DFT results

At the HSE06 level, silver at the titanium position (Ag_Ti) in tetragonal SrTiO₃ (charge -1, spin 1, about C1 symmetry, nucleus: Ti with 6 O at 1.88 to 2.05 Å, 3.93 Å from the atom with the most spin, mean of 2 alike) (remark: hardly checked against measurements for such a metal; some of the distortion may be the host's own) shows a smallest-magnitude principal value of the ⁴⁷Ti hyperfine tensor of -3.69 MHz, a ⁴⁷Ti principal hyperfine coupling constant (intermediate in magnitude) of -3.71 MHz, a ⁴⁷Ti hyperfine matrix eigenvalue with the largest absolute value of -6.94 MHz and a core-polarization (CP) term of the ⁴⁷Ti contact hyperfine interaction of 0.49 MHz.
According to HSE06, the fluorine–titanium complex (F_O–Ti_Zr) in monoclinic ZrO₂ (charge 0, spin 1/2, on the O site with 3 Zr at a mean 2.09 Å, about C1 symmetry, nucleus: Ti with 6 O at 2.03 to 2.27 Å and 1 F at 2.14 Å, part of the defect and with the most spin) (remark: transition-metal guests' couplings missed their lab check; much of the isotropic part may be the PAW potential's error; the orbital term is left out, and may be large) has a smallest-magnitude principal value of the ⁴⁷Ti hyperfine tensor of 21.1 MHz, a ⁴⁷Ti principal hyperfine coupling constant (intermediate in magnitude) of 34.5 MHz, a ⁴⁷Ti hyperfine matrix eigenvalue with the largest absolute value of 80.9 MHz and a core-polarization (CP) term of the ⁴⁷Ti contact hyperfine interaction of 61.8 MHz.